DFT results

hydroxylated (001) surface of monoclinic HfO₂ with 7.6 bridging OH groups per nm², Hf atom (in Cl2HHfO; bonded to O and 2 Cl, and to 3 O of the surface) of the adsorbed product of the step O-HfCl3* + H2O → O-HfCl2(OH)* + HCl (earlier: HfCl4 binds at O-H and loses Cl as HCl), 0.95 nm⁻² coverage by HSE06 ΔSCF on r2SCAN+rVV10 geometries (remark: not checked against measurements; the product may have lower forms; less sure for a transition metal in a compound) -> core-level Hf 4f7/2 binding-energy shift (relative to Hf bonded to 4 Cl in gaseous HfCl4) -2.36 eV